DFT results

* rhombohedral AgBi(SO4)2 (R-3, no. 148), electrons: HSE06+SOC highest power factor over relaxation time (300 K) 3.7 ×10¹⁰ W/(m K² s), highest power factor over relaxation time (600 K) 4.9 ×10¹⁰ W/(m K² s), highest power factor over relaxation time (900 K) 4.3 ×10¹⁰ W/(m K² s)
* rhombohedral yttrium(III) bromide (R-3, no. 148), electrons: r2SCAN+SOC highest power factor over relaxation time (300 K) 25 ×10¹⁰ W/(m K² s), highest power factor over relaxation time (600 K) 37 ×10¹⁰ W/(m K² s), highest power factor over relaxation time (900 K) 41 ×10¹⁰ W/(m K² s)
* cubic dimagnesium silicide (Fm-3m, no. 225), electrons: HSE06+SOC highest power factor over relaxation time (300 K) 14 ×10¹⁰ W/(m K² s), highest power factor over relaxation time (600 K) 51 ×10¹⁰ W/(m K² s), highest power factor over relaxation time (900 K) 100 ×10¹⁰ W/(m K² s)
* monoclinic In2GeS4 (C2/m, no. 12), holes: r2SCAN+SOC (remark: The undoped crystal's own electrons and holes change the coefficient by 10 μV/K or more up to 10¹⁹ per cm³ at 900 K, and the second set's often at heavier doping and lower temperature too. Those values hang on the gap, and on giving electrons and holes the same relaxation time. r2SCAN usually makes a gap too narrow. HSE06 gives these bands a gap of 1.15 eV) highest power factor over relaxation time (300 K) 17 ×10¹⁰ W/(m K² s), highest power factor over relaxation time (600 K) 41 ×10¹⁰ W/(m K² s), highest power factor over relaxation time (900 K) 64 ×10¹⁰ W/(m K² s)